Computed values

a free-standing (110) film of 5 cation layers cut from tetragonal (P42/nmc) Hf0.5Zr0.5O2, indexed on a 3.6 × 3.6 × 5.2 Å cell, Hf and Zr in alternate planes, bare
functional: r2SCAN+rVV10
remark: not checked against measurements; the film left that phase as it relaxed, and what it became depends on the search
cation Bader charge averaged over cation layer 1 (layer 1 at the face with the higher vacuum level): 2.59 e
cation Bader charge averaged over cation layer 2 (layer 1 at the face with the higher vacuum level): 2.66 e
cation Bader charge averaged over cation layer 3 (layer 1 at the face with the higher vacuum level): 2.66 e
cation Bader charge averaged over cation layer 4 (layer 1 at the face with the higher vacuum level): 2.66 e
cation Bader charge averaged over cation layer 5 (layer 1 at the face with the higher vacuum level): 2.60 e

freestanding (111)-oriented ZrO2 thin film 5 cation layers thick, cut from the ferroelectric orthorhombic Pca2_1 phase, [001] polar axis, 1×2 in-plane cell, 3 F⁻ per 92 Å² cell added to the positive side, each paired with one F replacing O on the negative side
functional: r2SCAN+rVV10
remark: not checked against measurements
average cation Bader charge in cation layer 1 (counted from the positive polar surface): 2.67 e
average cation Bader charge in cation layer 2 (counted from the positive polar surface): 2.68 e
average cation Bader charge in cation layer 3 (counted from the positive polar surface): 2.68 e
average cation Bader charge in cation layer 4 (counted from the positive polar surface): 2.68 e
average cation Bader charge in cation layer 5 (counted from the positive polar surface): 2.67 e